DFT results

- amorphous Ga-Zn mixed oxide with a molar Ga-to-Zn ratio of 5:1, H atom (neighbours Ga at 1.65 Å (which has 4 O), Ga at 1.95 Å (3 O); nearest O at 2.55 and 2.58 Å) at an O vacancy holding one H (charge 0; as H on metal; the missing O was bonded to 3 Ga; nearest metals Ga at 1.8 Å, Ga at 1.9 Å, Ga at 2.5 Å, Ga at 3.0 Å and Zn at 3.0 Å): r²SCAN (remark: a learned potential made the glass; this form is never the stable one in HSE06) net s spin on the atom (in its PAW sphere) 0.017 electrons
- unpassivated a-InGaZnO₄ surface, reaction SiH(NMe2)3 → SiH(NMe2)2* + NMe2* (dissociative adsorption), 1.16 nm² cell: rev-vdW-DF2//r²SCAN+rVV10 (remark: r2SCAN+rVV10 missed its lab check on barriers; a higher saddle may lie on the way; one patch of a glass that a learned potential made) activation barrier (from the adsorbed state) 1.16 eV, transition-state energy (relative to the separated reactants) -1.26 eV, reverse barrier 0.19 eV
- excess argon atom in a-TaN, in one cell, at the highest saddle of the easiest endless path, with nearby atoms Ta 2.41, Ta 2.43, N 2.45, Ta 2.47, N 2.48, N 2.56, Ta 2.57, N 2.60 Å away, without zero-point energy: PBEsol on rescaled r²SCAN geometries (remark: not checked against measurements; a saddle's energy may be too low, if the glass itself settled; for H in metallic glasses such barriers are mostly above the measured ones; a learned potential made the glass) activation energy of permeation (per atom, from Ar gas) 8.28 eV, activation energy of diffusion 5.26 eV
- zinc-blende GaP [F-43m], Zn migration by the interstitial mechanism, path: the lowest for long-range travel, charge +2: r²SCAN (remark: not checked against measurements) migration barrier 0.63 eV, migration volume (positive if pressure raises the barrier) -0.6 Å³, slope of the migration barrier with tensile biaxial strain in the (001) plane 4 meV/%, slope of the migration barrier with tensile strain under uniaxial stress along [110] (minimum over orientations) -6 meV/%, slope of the migration barrier with tensile strain under uniaxial stress along [110] (maximum over orientations) 10 meV/%
- TiSi [Pnma], magnesium diffusion by exchange with a vacancy, on Si's site, paired with a vacancy of Si, axes b < c < a: PBEsol on r²SCAN geometries (remark: the same calculation in r2SCAN missed its lab check; an upper bound) activation energy of diffusion at a fixed vacancy concentration 2.83 eV
- amorphous In-Ga mixed oxide with a molar In-to-Ga ratio of 3:1, In atom (bonded to 6 O; 3.77 Å from the defect) at an O vacancy with one H 2.3 Å away (charge -1; as H on metal; the missing O was bonded to 3 In; the metals nearest to the vacant site are In at 1.3 Å, In at 2.0 Å, In at 2.5 Å, In at 3.7 Å and In at 3.8 Å): r²SCAN (remark: such values missed their lab check, which had only other elements; a learned potential made the glass; the structure isn't a minimum in HSE06; it may ionize in a larger cell; metals trap two of the electrons, and in HSE06 such forms are almost never as stable as charge +1) quadrupole coupling C_Q of ¹¹⁵In -253 MHz, field-gradient asymmetry η 0.47
- reaction PtCl2(CO)2* → PtCl2(CO)* + CO* on Si-terminated PtSi(011) (axes b < a < c) precovered with 5.7 I per nm², 1.58 nm² cell: optB88-vdW//rev-vdW-DF2 (remark: the same calculation in rev-vdW-DF2 missed its lab check on clean surfaces' barriers; the surface itself rearranges; the layer rearranges into a higher form than its reference, and a lower one may exist; getting through the layer probably has a higher barrier; only an estimate, as no saddle converged) energy of the transition state relative to the gas-phase reactant 0.65 eV
- Si₀.₅Ge₀.₅(100)-(2×1) with one H per dimer atom plus 3.3 additional O per nm², recoil ejection of O from the surface, kick along the outward normal to the O atom, which has 2 O-Si bonds to the surface and lies 1.36 Å below the highest atom, 1.22 nm² cell at 0 K, one trajectory after a recoil of 12.35 eV: r²SCAN molecular dynamics rise of the O (at 4.53 fs) 0.54 Å, rise of the O (at 9.65 fs) 1.07 Å, rise of the O (at 14.75 fs) 1.51 Å, rise of the O (at 22.11 fs) 2.03 Å, rise of the O (at 30.63 fs) 2.51 Å, rise of the O (at 42.92 fs) 3.02 Å